intermetallic SrAu2Zn2 (I4/mmm)
functional: r²SCAN
states at the Fermi level per eV per atom of its element (Sr 4d): 0.61
states at the Fermi level per eV per atom of its element (Au 5d): 0.054
states at the Fermi level per eV per atom of its element (Zn 3d): 0.004

Sr2Cu2HfS5 (strontium copper hafnium sulfide) (C2/m)
functional: r²SCAN
electrons per atom (filled shells, Cu 3d): 9.7
band centre from the valence band top (filled shells, Cu 3d): -2.25 eV
electrons per atom (filled shells, Hf 5d): 2.7
electrons per atom (filled shells, S 3p): 5.0
band centre from the valence band top (filled shells, S 3p): -3.57 eV

intermetallic La3Pt4Al2 (C2/m)
functional: r²SCAN
calculated band gap with spin-orbit coupling: 0.00 eV

intermetallic Zr3TiZn8 (R3m)
functional: r²SCAN
nearest neighbours (Zn–Zn): 2.57 Å
nearest neighbours (Zr–Zn): 2.97 Å
nearest neighbours (Ti–Zn): 3.01 Å

Ba2AgIn3Ge4 (barium silver indium germanide) (P-4m2)
functional: r²SCAN
absorption of a small sphere in water (400 to 700 nm): 14 μm²/μm³
absorption of a small sphere in water (700 to 1350 nm): 5.9 μm²/μm³

LiYbNb2O6F (I-4m2)
functional: r²SCAN
mean Bader charge (Li): 0.92 e
mean Bader charge (Yb): 1.89 e
mean Bader charge (Nb): 2.77 e
mean Bader charge (O): -1.25 e
mean Bader charge (F): -0.85 e

Pb3GeBr8 (R-3m)
functional: r2SCAN+rVV10
nearest neighbours (Ge–Br): 2.87 Å
nearest neighbours (Pb–Br): 3.03 Å

CdAlBiTe (cadmium aluminum bismuth telluride) (R3m)
functional: r2SCAN+rVV10
electron mass (in the ab plane): 0.033 m_e
electron mass (along c): 0.065 m_e

Na2NpGeO6 (P42/m)
functional: r2SCAN+U
electrons per atom (filled shells, Ge 4p): 1.0
band centre from the valence band top (filled shells, Ge 4p): -3.53 eV
electrons per atom (filled shells, O 2p): 4.7
band centre from the valence band top (filled shells, O 2p): -2.14 eV

FrGdZnS3 (Cmcm)
functional: r2SCAN+rVV10
energy of formation: -1.7 eV per atom

magnesium orthosilicate (Fddd)
functional: r²SCAN
electron density of states mass: 0.40 m_e
effective density of conduction states at 300 K: 6.4e+18 per cm³
distance to the next conduction band: 3.28 eV
hole mass: 3.4 m_e
hole density of states mass: 7.8 m_e
effective density of valence states at 300 K: 5.4e+20 per cm³

CaCu5P2 (calcium copper phosphide) (Immm)
functional: r²SCAN
elastic constant (C44): 25.2 GPa
elastic constant (C55): 55.5 GPa
elastic constant (C66): 57.2 GPa

intermetallic BaAg8Zn4 (I4/mmm)
functional: r²SCAN
calculated band gap: 0.0 eV

intermetallic Ca3Pt3Al8 (C2/m)
functional: r²SCAN
elastic constant (C44): 59.9 GPa
elastic constant (C55): 30.4 GPa
elastic constant (C66): 49.1 GPa
elastic constant (C15): 2.5 GPa
elastic constant (C25): -19.2 GPa
elastic constant (C35): 6.7 GPa

ScTiAl2 (P4/mmm)
functional: r²SCAN
absorption of a small sphere in water (400 to 700 nm): 17 μm²/μm³
absorption of a small sphere in water (700 to 1350 nm): 6.1 μm²/μm³

Fe5Nb(PO4)6 (P1)
functional: r2SCAN+U shifted to the HSE06 gap
refractive index at long wavelengths: 1.84
electronic permittivity: 3.39
refractive index at 589 nm: 1.93
birefringence at long wavelengths: 0.043
birefringence at 589 nm: 0.117
onset of direct absorption at 1 per μm: 2.25 eV

RbLiCoBr4 (rubidium lithium cobalt bromide) (P21/m)
functional: r2SCAN+U+rVV10
calculated least direct gap: 2.90 eV

Zr6CO (R32)
functional: r²SCAN
absorption of a small sphere in water (400 to 700 nm): 16 μm²/μm³
absorption of a small sphere in water (700 to 1350 nm): 5.1 μm²/μm³

quartz-type gallium phosphate
functional: r²SCAN
shear modulus: 29.4 GPa
Young's modulus: 71.3 GPa
Poisson ratio: 0.21
density: 3.55 g/cm³
hydrostatic bulk modulus: 40.7 GPa
universal anisotropy index: 0.48
experimental value: density = 3.57 g/cm³

intermetallic EuIr2Ga8 (Pbam)
functional: r²SCAN
states at the Fermi level: 0.20 per eV per atom

intermetallic MgZn5 (Cmmm)
functional: r²SCAN
energy of formation: 0.0 eV per atom

Sr3Mn2MoO9 (strontium manganese molybdenum oxide) (P-3m1)
functional: r2SCAN+U
volume: 12 Å³ per atom

dichloroquinacridone (P-1)
functional: r2SCAN+rVV10 shifted to the HSE06 gap
refractive index at 589 nm (at 25° from a): 1.63
refractive index at 589 nm (at 27° from c): 2.69
refractive index at 589 nm (at 19° from b): 3.66

SrLaMnTiO6 (P1)
functional: HSE06
sizes of the largest moments within atomic spheres (Mn): 3.30 μB